DFT results

## Sc4In3Ga (P4/mmm)
DFT (r2SCAN) results
reflectivity at 450 nm: 51 %
reflectivity at 550 nm: 48 %
reflectivity at 633 nm: 48 %
reflectivity at 650 nm: 47 %

## Al8WHf3 (R3m)
DFT (r2SCAN) results
reflectivity at 450 nm: 55 %
reflectivity at 550 nm: 54 %
reflectivity at 633 nm: 54 %
reflectivity at 650 nm: 54 %